First-principles data

binary-encounter-Bethe (BEB) theory on G0W0 levels//ωB97X-D3(BJ) predicts that gaseous InMe2(dmp) (name: (3-dimethylaminopropyl)dimethylindium (DADI)) (remark: not checked against measurements) has a Maxwellian electron-impact ionization rate coefficient at T_e = 2 eV of 1e-15 m³/s, a Maxwellian electron-impact ionization rate coefficient at T_e = 3 eV of 6.9e-15 m³/s, a Maxwellian electron-impact ionization rate coefficient at T_e = 5 eV of 4.1e-14 m³/s and a Maxwellian electron-impact ionization rate coefficient at T_e = 10 eV of 2e-13 m³/s.

DFT-r2SCAN predicts that ZnO (P63mc) with Y on 1.39% of the Zn sites (5.9×10²⁰ cm⁻³) (periodic array of neutral dopants, at the undoped r2SCAN lattice) (remark: the same calculation in HSE06 missed its lab check) has a relative change in optical effective mass due to spin-orbit coupling for the undoped host with rigid bands at the same electron density of 0.0 %.

PBEsol ΔSCF on r²SCAN+rVV10 geometries predicts that an In atom (bonded to 3 Cl, and to 3 Rh of the surface) of intact adsorbed InCl3 on pristine rhodium (111) substrate (adsorption density 1.01 nm⁻²) (remark: not checked against measurements; at best metastable, as a reacted form is lower) has a work-function-corrected In 3d5/2 binding energy shift vs. In with 3 bonded Cl neighbours in InCl3 vapour (Φ of the adsorbate-free surface added) of -3.99 eV.

DD-RSH-CAM + a hydrogenic model with r²SCAN's band mass predicts that a Gd substitutional on Pb in galena (lead(II) sulfide) (Fm-3m) (remark: spin-orbit coupling matters here, and is left out; this method missed its lab check; 4f levels left out) has a charge-state transition level (+/0) referenced to the VBM of 0.59 eV and a charge-state transition level (+/0) under the CBM of 0.00 eV.